Simulation summary

With r2SCAN on r2SCAN+rVV10 geometries, we obtain for a surface Rh atom (bonded to 9 Rh, and to O of the adsorbate; 0.1 Å above the adsorbate-free surface's top heavy atom) beside intact adsorbed EtOH on Rh(111) (clean surface) (at a coverage of 1.01/nm²) a ground-state QTAIM charge of Rh of 0.11 e and a final-state Bader charge of Rh, including the core-hole charge of -0.02 e.